Computed values

Formula & Symmetry & Case & Theory & Remark & Result \\
\hline
gas-phase reaction MoOF4 + Si(NH2)4 → MoO(NHSi(NH2)3)F3 + HF & - & second reactant: a molecular model of an amino group; surface modeled: silicon nitride & transition-state theory with Eckart tunneling on PBE0-D3(BJ)//ωB97X-D3(BJ) & not checked against measurements; part of the path wasn't followed, so the barrier may be higher & log10 rate constant (cm3 molecule-1 s-1, 100 °C, high-P limit) -16.2; log10 rate constant (cm3 molecule-1 s-1, 200 °C, high-P limit) -15.8; log10 rate constant (cm3 molecule-1 s-1, 300 °C, high-P limit) -15.5; log10 rate constant (cm3 molecule-1 s-1, 400 °C, high-P limit) -15.2 \\
Mo3Si (trimolybdenum silicide) & Pm-3n & freestanding NW (wire axis ∥ [100], D = 0.55 nm), 8 atoms per repeat, as Mo6Si2 & RPBE on rescaled r2SCAN geometries & - & largest local magnetic moment on any atom 0.63 μ_B; minimum atomic magnetic moment m_min (negative when opposite to the largest moment) -0.08 μ_B; signed sum of atomic magnetic moments in the 8-atom cell 1.34 μ_B \\
slab model of the orthorhombic Pca21 ZrO2 (101) surface (free-standing, 6 cation layers) & - & polar axis c, with 1 × (F⁻ added on the positive face and O replaced by F on the negative face) per 37 Å² cell & HSE06 on r2SCAN+rVV10 geometries & not checked against measurements & specific surface energy (mean of both faces, relative to the crystal and free HF and H2O at 0 K) 0.92 J/m²; energy measured from bulk monoclinic (P21/c) and reservoirs of free HF and H2O at 0 K 419.1 meV per cation; energy of the uncleaved crystal above the bulk monoclinic phase (space group P21/c) 62.7 meV per cation; reaction energy per pair of surface charges added to the bare film, consuming HF and releasing H2O (negative = favorable) -3.537 eV; E_vac(P+ face) − E_vac(P− face) -0.80 eV; ionisation energy minus that of the adsorbate-free film (taken from the bulk valence band edge, mean of both sides) 0.78 eV \\
isolated B atom on a single MoS2 layer & - & - & r2SCAN+rVV10 & the adatom is metastable, as it's lower once it enters or rearranges the surface & adatom–S bond length (shortest) at the most stable site 1.82 Å; Δz from the clean surface's topmost atom, at the most stable binding site 0.27 Å; net atomic charge from Bader analysis at the most stable site 1.22 e; magnitude of the adatom's Hirshfeld magnetic moment (spin only) at the lowest-energy site 0.03 μ_B \\
amorphous organosilica (SiCOH) with a quarter of its siloxane linkages replaced by Si-CH2-Si (represented by Si32C16O48H32) & - & reaction Si-O + HBr → Si-Br + H-O of one molecule with one Si-O bond, at one 1.64 Å bond picked for a low transition state, with the attacked Si bonded to 3 O and 1 C, and the leaving O to 2 Si at an angle of 135° to the bond & r2SCAN+rVV10 & barely checked against measurements; the glass is a bond-switching model; probably about 0.2 eV too low, to judge by coupled cluster on molecules & ETS (vs. free gas + empty glass) 0.95 eV; transition-state energy above the molecule's lowest state beside the bond 1.07 eV \\
Al2O3 in the amorphous state & - & reaction Al-O + HCl → Al-Cl + H-O of one molecule with one Al-O bond, at one 1.77 Å bond picked for a low transition state, with the attacked Al bonded to 4 O, and the leaving O to 3 Al at angles of 91° and 138° to the bond, in the product & r2SCAN+rVV10 & a learned potential made the glass; other bonds change too; the molecule falls apart with next to no barrier; the attacked bond doesn't fully break & atoms-in-molecules (AIM) charge on the Al undergoing attack 2.50 e; net atomic charge of the leaving O from Bader analysis -1.51 e; atoms-in-molecules (AIM) net charge of the molecule's chlorine -0.84 e; Bader charge of the transferred hydrogen 0.62 e \\
wurtzite GaN with Mg on 8.33% of the cation sites and Ti on 8.33% of the cation sites & - & (0001) film at -2% biaxial strain, one quasi-random Ga40Mg4Ti4N48 cell, single domain & PBEsol & not checked against measurements & e33 0.65 C/m2; e31 -0.61 C/m2; e15 -0.36 C/m2; e31,f -0.81 C/m2 \\
non-crystalline SiCN hydrogenated to 39 at.% H (cell formula Si36N22C28H54) & - & one He atom, at one cell's lowest site, centred 2.45 Å from the nearest atom of the undisturbed glass, closest contact He to H 2.53 Å & r2SCAN+rVV10 & not checked against measurements; the glass is a bond-switching model & dissolution energy (referenced to the free gas, negative if favorable) -0.02 eV; solution-energy zero-point correction ΔE_ZPE 0.02 eV \\
the reaction Mo(CH2CHCH2)Cp(CO)2(g) + 9 O2(g) → Mo(s) + 10 CO2(g) + 5 H2(g) & - & - & ωB97M-V with measured sublimation enthalpies & this method missed its lab check & reaction enthalpy at 298 K -38.75 eV \\
bare cubic TaN(100), distorted & - & Si atom (bonded to N and 3 C) of intact adsorbed SiMe3(NMe2), coverage 0.65 per nm² & PBEsol ΔSCF on r2SCAN+rVV10 geometries & its lab check passed, but had no case like this; the thin slab distorts; the surface is metastable, as it has a lower form; the slab is probably too thin, so it may be 0.4 eV off; at best metastable, as a reacted form is lower; the hole is probably overscreened in this small cell & Si 2p3/2 binding energy (referenced to the Fermi level, calibrated to one measured line) 102.26 eV \\
MoCl3 adsorbed on Si-terminated tetragonal MoSi2(112) & - & - & RPBE//rev-vdW-DF2 & the same calculation in rev-vdW-DF2 missed its lab check; some starts fell apart, so it may be short-lived & ΔE_ads (negative for stable adsorption) -3.46 eV; formation energy, ΔE_form, using solid Mo, HCl gas and H2 gas as references -2.89 eV \\
reaction GeH3⁺(g) → GeH2(g) + H⁺(g) & - & - & ωB97M-V//ωB97X-D3(BJ) & not checked against measurements & reaction energy for dissociation at 0 K 7.91 eV \\
an O vacancy in a stack of amorphous HfO2 between W(110) electrodes with 6.2 more O per nm² & - & 1.5 Å from the electrode's outer plane at interface 1, at a site bonded to 1 Hf + 2 W, 8.8×10¹³ per cm² & r2SCAN & one site in one model; only its sign was checked against measurements & change in electron barrier height, ΔΦB,n (positive = higher EWF) -0.02 eV \\
Ti at the Ru(0001)/TiN(111) coincidence interface with N-terminated TiN & - & one solute atom per 1.01 nm², matched at 16:13 surface cells, rotated by 13.9°, TiN strained by 0.3% and 0.3% & PBEsol & the same calculation in r2SCAN missed its lab check; an idealized interface, with no sites tried inside the TiN & Rice-Wang ΔW_sep per solute, solute retained on the cleaved Ru surface (< 0 embrittling) 1.83 eV \\
Ga2O3 in the amorphous state & - & O atom (bonded to 4 Ga; to 3 Ga without the defect; 2.72 Å from the defect) at an O vacancy holding one H (charge +1; as H on metal; the missing O was bonded to 3 Ga; nearest metals Ga at 1.7 Å, Ga at 1.8 Å, Ga at 2.4 Å, Ga at 3.0 Å and Ga at 3.1 Å) & HSE06 on r2SCAN geometries & such values missed their lab check; a learned potential made the glass; includes a lasting rearrangement of the glass & NQCC C_Q for ¹⁷O 3.29 MHz \\
gaseous CF3CFC(O)CF2CF3 & - & - & ωB97M-V//ωB97X-D3(BJ) & not checked against measurements & adiabatic electron affinity EA_ad 3.32 eV \\
diffusion of the W self-interstitial along the (112)[1-10] symmetric tilt grain boundary in C11b WSi2 & - & - & PBEsol & not checked against measurements; a path might leave an antisite behind & diffusion barrier along [1-10] 2.26 eV \\
alpha-gallium nitride & - & pair made of gallium-site manganese and a missing gallium atom, net spin 4 μB at charge +1 and 5 μB at charge 0 & r2SCAN & the spin is unsure; a lower electronic state was found; such values missed their lab check & emission FWHM at 0 K for electron capture in charge state +1 0.48 eV \\
mono-H-terminated Si(111), one H per top-layer Si & - & etch step (*Si)2SiCl2 + Cl(g) → (*Si)SiCl3 + *Si• (Cl• breaking the Si-Si back bond; once the site has reacted with 1 HCl), 1.15 nm² cell & rev-vdW-DF2//r2SCAN+rVV10 & not checked against measurements; the path was followed in a higher electronic state; without the halogen atom's spin-orbit coupling & reaction energy with the separated reactants as the zero of energy -1.76 eV \\
W (tungsten) & Im-3m & hafnium on a lattice site & r2SCAN & - & relaxation volume in a 216-site supercell 3.7 Å³; d_min(defect–W) 2.79 Å; Bader net charge of the hafnium atom forming the defect 1.30 e \\
isolated Al⁰–Se⁰ atom pair & - & lowest electronic state found, spin-unrestricted & scalar-relativistic CCSD(T) & unlike r2SCAN's & difference between the numbers of majority- and minority-spin electrons at 0.3 Å 1; difference between the numbers of majority- and minority-spin electrons at 0.35 Å 1 \\
gas-phase ion-pair formation e⁻ + Hf(vinyl)Cl3 → HfCl3⁺ + C2H3⁻ + e⁻ & - & - & CCSD(T)//ωB97X-D3(BJ) & not checked against measurements & thermochemical threshold Eth(0 K) 10.85 eV \\
monoclinic HfO2(010) between TiN(001) electrodes with 7.5 more O per nm² & - & added Al atom (bonded to 5 O at 1.82 to 1.87 Å; 3.4 Å into the monoclinic HfO2(010) from the electrode's outer plane) at Al on Hf's site (3.4 Å into the monoclinic HfO2(010) from the electrode's outer plane) in a stack & LAK ΔSCF on r2SCAN geometries & atoms' shifts narrowly missed their lab check; one small model of the interface; the oxide's binding energies are probably too high & Al 2p binding energy relative to the Fermi level, calibrated to one measured line 74.37 eV \\
TiAl (titanium aluminide) & P4/mmm & one B atom captured by the Al monovacancy, B next to 8 Ti and 4 Al, including the vacancy's formation, B taken from α-rhombohedral B, removed Al referred to the pure element & r2SCAN+rVV10 on rescaled r2SCAN geometries & not checked against measurements; run without spin, though r2SCAN would give the crystal moments & energy of solution ΔE_sol (ZPE not included) 1.76 eV \\
Al3Sc & Pm-3m & Mo on Al's site at the antiphase boundary on (111), with a shift of 1/2[1-10], relative to its site in the bulk & PBEsol on rescaled r2SCAN geometries (VASP) & not checked against measurements & site energy ΔE with a coordination shell of 8 Al and 4 Sc, 1.1 Å from the central plane of the planar defect -0.031 eV; site energy ΔE with a coordination shell of 9 Al and 3 Sc, 1.1 Å from the central plane of the planar defect -0.933 eV \\
amorphous InGaZnO4 with a low mass density of 4.75 g cm⁻³ & - & O atom (bonded to 1 In and 3 Zn; 2.96 Å from the defect) at interstitial H (charge -1; as H on metal; nearest metals Zn at 1.7 Å, In at 1.8 Å, Zn at 2.9 Å, In at 3.2 Å and Ga at 3.3 Å) & r2SCAN & not checked against measurements; a learned potential made the glass; usually not the lowest form at this charge; without the cell's charged background, about 0.2 eV higher per unit of positive charge; with the core hole its sign may differ & O 1s XPS binding energy shift (initial-state approximation) referenced to the mean of all O sites in the defect-free film -0.15 eV; initial-state O 1s core-level shift (CLS) from the same atom's binding energy in the pristine structure 0.15 eV \\
adsorbed SiCH3 on the Si-terminated (011) facet of PtSi (axes chosen so that b < a < c) & - & - & optB88-vdW//rev-vdW-DF2 & the same calculation in rev-vdW-DF2 missed its lab check & formation energy taking CH4(g), SiH4(g) and H2(g) as reference states -0.13 eV \\
a free-standing (110) film of 8 cation layers cut from monoclinic (P21/c) Hf0.5Zr0.5O2 & - & Hf and Zr in alternate planes, 1×2 cell, bare & r2SCAN+rVV10 & this method missed its lab check & Δd_7,8/d_bulk (cation layers counted from the higher-vacuum-level face) -16.2 % \\
CuAl2 & I4/mcm & free-standing 0.37 nm thick (101) film, 6 atomic layers, both faces Al-terminated and cut 0.34 Å above the next Cu layer, 300 K, current along [1-1-1] & r2SCAN & not checked against measurements & ballistic conductance per width G/W at -0.2 eV relative to the Fermi level 5.08 G₀/nm; ballistic conductance per width G/W at -0.1 eV relative to the Fermi level 4.56 G₀/nm; ballistic conductance per width G/W at +0.1 eV relative to the Fermi level 3.98 G₀/nm; ballistic conductance per width G/W at +0.2 eV relative to the Fermi level 3.71 G₀/nm \\
gas-phase insertion pathway from RhCl(CO)2 + SiF2 to Rh(SiClF2)(CO)2 & - & - & PW6B95-D3(BJ)//ωB97X-D3(BJ) & the same calculation in ωB97M-V missed its lab check on activation energies & 298 K enthalpy of the transition structure for elementary step 2 of 2 on the singlet PES relative to infinitely separated reactants -179.5 kJ mol⁻¹ \\
Si27C18O45H54 model of porous organosilicate glass (SiCOH) with two methyls for every three silicon atoms & - & reaction Si-CH3 + HCl → Si-Cl + CH4 of one molecule with one Si-CH3 bond, lowest found in a search over such bonds & r2SCAN on r2SCAN+rVV10 geometries & the same calculation in r2SCAN+rVV10 missed its lab check on reaction energies; the glass is a bond-switching model & E_products − E_reactants (free molecule and empty glass as reactants, byproduct removed to the gas phase) -1.12 eV \\
reaction Ni(Cp)* → Ni(cyclo[CCHCHCHCH])* + H* on Si-terminated NiSi2(111) & - & - & harmonic transition-state theory on r2SCAN+rVV10//rev-vdW-DF2 & the same calculation in rev-vdW-DF2 missed its lab check on barriers & log₁₀ of the forward rate constant kf (s⁻¹) at 200 °C -5.9; log₁₀ of the forward rate constant kf (s⁻¹) at 300 °C -2.5; log₁₀ of the forward rate constant kf (s⁻¹) at 400 °C -0.1; log10 kb (s⁻¹ per site, unit coverages) at 300 °C -3.2 \\